Calculated properties

Crystal  System  Functional  Remark  Result
bare Ge(100), with buckled dimers (p(2×2))  S atom (bonded to H and C, and to Ge of the surface) of intact adsorbed MeSH, coverage 0.78 per nm²  PBEsol ΔSCF on r2SCAN+rVV10 geometries  its lab check passed, but had no case like this; less sure, as electrons probably drifted into a level that the hole pulls down  binding energy E_b of the sulfur 2p3/2 level with respect to the vacuum level of the surface without adsorbates (calibrated to one measured line) 168.92 eV
bare C54-TiSi2(001)  S atom (bonded to 2 Si and Ti of the surface) of reacted SF4 (split into S (on Si and Ti), 3 × F (on Ti) and F (on Si and Ti)), coverage 0.64 per nm²  RPBE ΔSCF on r2SCAN+rVV10 geometries  its lab check passed, but had no case like this; the thin slab distorts; the surface is metastable, as it has a lower form; other products may be lower  S 2p3/2 binding energy (referenced to the Fermi level, calibrated to one measured line) 162.15 eV
bare W(110) slab  S atom (bonded to 3 O and C) of intact adsorbed MeSO3H, adsorption density 0.88 nm⁻²  r2SCAN ΔSCF on r2SCAN+rVV10 geometries  its lab check passed, but had no case like this; at best metastable, as a reacted form is lower  S 2p3/2 binding energy (referenced to the Fermi level, calibrated to one measured line) 168.85 eV